DFT results

Within PET-MAD-S 1.6 (machine-learned potential), As2Ga4NP (P-4m2, #115) is found to have a shear modulus (Hill average) of 53.34 GPa, a Young's modulus (Hill average) of 132.9 GPa, an elastic constant C11 of 167.5 GPa, an elastic constant C12 of 35.23 GPa, an elastic constant C13 of 61.08 GPa and an elastic constant C33 of 135.0 GPa.
MgSc2Te4 (Ama2, #40) was studied in MACE-MPA-0 (machine-learned potential), where its shear modulus (Hill average) equals 5.97 GPa, its Young's modulus (Hill average) equals 13.87 GPa, its Poisson's ratio (Hill average) equals 0.162, its longitudinal speed of sound in a polycrystal equals 1.967 km/s, its transverse speed of sound in a polycrystal equals 1.249 km/s and its elastic Debye temperature equals 120.8 K.
AuO2Sb (R-3m, #166) was studied in AM05, where its shear modulus (Hill average) equals 16.17 GPa, its Young's modulus (Hill average) equals 46.09 GPa, its elastic constant C11 equals 120.9 GPa, its elastic constant C12 equals 69.99 GPa, its elastic constant C13 equals 101.6 GPa and its elastic constant C33 equals 207.1 GPa.
Within PET-OMAD-S (machine-learned potential), Ge2PbSi5 (Pmm2, #25) is found to have a shear modulus (Hill average) of 35.30 GPa, a Young's modulus (Hill average) of 90.61 GPa, a Poisson's ratio (Hill average) of 0.283, a longitudinal speed of sound in a polycrystal of 5.087 km/s, a transverse speed of sound in a polycrystal of 2.797 km/s and an elastic Debye temperature of 327.9 K.
La2S7Zr2 (Fd-3m, #227) was studied in PBEsol, where its shear modulus (Hill average) equals 31.79 GPa, its Young's modulus (Hill average) equals 84.27 GPa, its elastic constant C11 equals 127.8 GPa, its elastic constant C12 equals 56.68 GPa and its elastic constant C44 equals 29.50 GPa.
AuO2Rb5Se (P4/mmm, #123) was studied in r2SCAN, where its shear modulus (Hill average) equals 10.69 GPa, its Young's modulus (Hill average) equals 27.93 GPa, its elastic constant C11 equals 44.25 GPa, its elastic constant C12 equals 7.82 GPa and its elastic constant C13 equals 13.85 GPa.
Within PBEsol, thallium antimony telluride (TlSbTe2) (R3m, #160) is found to have a shear modulus (Hill average) of 16.82 GPa, a Young's modulus (Hill average) of 43.41 GPa, an elastic constant C11 of 54.01 GPa, an elastic constant C12 of 23.00 GPa, an elastic constant C13 of 25.31 GPa and an elastic constant C33 of 56.41 GPa.
COV2 (P6_3/mmc, #194) was studied in PET-MAD-S 1.6 (machine-learned potential), where its shear modulus (Hill average) equals 78.74 GPa, its Young's modulus (Hill average) equals 212.9 GPa, its elastic constant C11 equals 325.5 GPa, its elastic constant C12 equals 181.2 GPa, its elastic constant C13 equals 196.1 GPa and its elastic constant C33 equals 359.4 GPa.
NbPd2Al (P4/mmm) was studied in PET-OMat-S (machine-learned potential), where its shear modulus (Hill average) equals 74.64 GPa, its Young's modulus (Hill average) equals 195.0 GPa, its elastic constant C11 equals 262.1 GPa, its elastic constant C12 equals 107.7 GPa, its elastic constant C13 equals 134.9 GPa and its elastic constant C33 equals 231.0 GPa.
Within PET-OMat-S (machine-learned potential), Ba2CoNPt (P4/mmm, #123) (remark: not the ground state) is found to have a shear modulus (Hill average) of 29.35 GPa, a Young's modulus (Hill average) of 76.72 GPa, an elastic constant C11 of 110.2 GPa, an elastic constant C12 of 35.22 GPa, an elastic constant C13 of 24.07 GPa and an elastic constant C33 of 233.8 GPa.
Co6Cu (C2/m, #12) was studied in EAM (force field), where its shear modulus (Hill average) equals 61.23 GPa, its Young's modulus (Hill average) equals 164.0 GPa, its Poisson's ratio (Hill average) equals 0.339, its longitudinal speed of sound in a polycrystal equals 5.346 km/s, its transverse speed of sound in a polycrystal equals 2.638 km/s and its elastic Debye temperature equals 393.6 K.
Within PET-OMat-S (machine-learned potential), Ru8Zr (I4/mmm, #139) is found to have a shear modulus (Hill average) of 103.2 GPa, a Young's modulus (Hill average) of 270.9 GPa, an elastic constant C11 of 353.2 GPa, an elastic constant C12 of 188.2 GPa, an elastic constant C13 of 178.7 GPa and an elastic constant C33 of 371.7 GPa.
Within PET-OMat-S+D3(BJ) (machine-learned potential), Cd5MgS5Se (Cm) is found to have a shear modulus (Hill average) of 15.91 GPa, a Young's modulus (Hill average) of 43.67 GPa, a Poisson's ratio (Hill average) of 0.372, a longitudinal speed of sound in a polycrystal of 4.156 km/s, a transverse speed of sound in a polycrystal of 1.876 km/s and an elastic Debye temperature of 214.6 K.
Sr4In2Zn6Sn3Ge5 (Fmm2) was studied in PET-MAD-S 1.6 (machine-learned potential), where its shear modulus (Hill average) equals 14.71 GPa, its Young's modulus (Hill average) equals 40.39 GPa, its Poisson's ratio (Hill average) equals 0.373, its longitudinal speed of sound in a polycrystal equals 3.460 km/s, its transverse speed of sound in a polycrystal equals 1.555 km/s and its elastic Debye temperature equals 183.4 K.
Cr9Ir (C2/m, #12) was studied in PET-OMat-S (machine-learned potential), where its shear modulus (Hill average) equals 105.2 GPa, its Young's modulus (Hill average) equals 270.3 GPa, its Poisson's ratio (Hill average) equals 0.285, its longitudinal speed of sound in a polycrystal equals 6.171 km/s, its transverse speed of sound in a polycrystal equals 3.384 km/s and its elastic Debye temperature equals 491.5 K.
LiSSb (P2_1/m, #11) was studied in vdW-DF2, where its shear modulus (Hill average) equals 16.46 GPa, its Young's modulus (Hill average) equals 40.48 GPa, its Poisson's ratio (Hill average) equals 0.230, its longitudinal speed of sound in a polycrystal equals 3.688 km/s, its transverse speed of sound in a polycrystal equals 2.185 km/s and its elastic Debye temperature equals 243.8 K.
Within MACE-MPA-0 (machine-learned potential), Cr7Ta (I4/mmm, #139) (at 6 GPa) is found to have a shear modulus (Hill average) of 95.35 GPa, a Young's modulus (Hill average) of 251.5 GPa, an elastic constant C11 of 344.8 GPa, an elastic constant C12 of 215.9 GPa, an elastic constant C13 of 132.7 GPa and an elastic constant C33 of 428.0 GPa.
Within PBEsol, AtLu3O4 (P4/mmm, #123) is found to have a shear modulus (Hill average) of 33.37 GPa, a Young's modulus (Hill average) of 87.17 GPa, an elastic constant C11 of 200.6 GPa, an elastic constant C12 of 74.54 GPa and an elastic constant C13 of 26.21 GPa.
BIn3P4 (Amm2, #38) was studied in MACE-MPA-0 (machine-learned potential), where its shear modulus (Hill average) equals 26.46 GPa, its Young's modulus (Hill average) equals 70.35 GPa, its Poisson's ratio (Hill average) equals 0.330, its Vickers hardness (empirical estimate) equals 3.995 GPa, its longitudinal speed of sound in a polycrystal equals 4.856 km/s and its transverse speed of sound in a polycrystal equals 2.448 km/s.
AlLa12Sn3 (P4/mmm, #123) was studied in MACE-MPA-0 (machine-learned potential), where its shear modulus (Hill average) equals 23.46 GPa, its Young's modulus (Hill average) equals 58.37 GPa, its elastic constant C11 equals 58.20 GPa, its elastic constant C12 equals 28.33 GPa, its elastic constant C13 equals 27.57 GPa and its elastic constant C33 equals 58.50 GPa.
AuCdGe2Sr (I-4m2, #119) was studied in MACE-MPA-0 (machine-learned potential), where its shear modulus (Hill average) equals 23.42 GPa, its Young's modulus (Hill average) equals 62.10 GPa, its elastic constant C11 equals 97.51 GPa, its elastic constant C12 equals 28.36 GPa, its elastic constant C13 equals 48.08 GPa and its elastic constant C33 equals 91.01 GPa.
Within PET-OMat-S (machine-learned potential), Ag14AlCo (Cmmm, #65) is found to have a shear modulus (Hill average) of 24.33 GPa, a Young's modulus (Hill average) of 67.14 GPa, a Poisson's ratio (Hill average) of 0.380, a longitudinal speed of sound in a polycrystal of 3.615 km/s, a transverse speed of sound in a polycrystal of 1.591 km/s and an elastic Debye temperature of 207.0 K.
Ga2Hf7O6 (C2/m, #12) was studied in PET-OMat-S (machine-learned potential), where its shear modulus (Hill average) equals 80.66 GPa, its Young's modulus (Hill average) equals 207.5 GPa, its Poisson's ratio (Hill average) equals 0.287, its longitudinal speed of sound in a polycrystal equals 4.834 km/s, its transverse speed of sound in a polycrystal equals 2.644 km/s and its elastic Debye temperature equals 362.1 K.
SnGe2SiTe8 (P-4) was studied in MACE-MPA-0 (machine-learned potential), where its shear modulus (Hill average) equals 6.18 GPa, its Young's modulus (Hill average) equals 16.20 GPa, its elastic constant C11 equals 20.25 GPa, its elastic constant C12 equals 6.73 GPa, its elastic constant C13 equals 15.40 GPa and its elastic constant C33 equals 23.77 GPa.